Simulation summary

compound  space group  case  method  density of states at the Fermi level [states/(eV atom)]
W  Im-3m  random distribution of Mg on the W sublattice, c = 6.0/100 per lattice site  GGA-PBEsol  0.45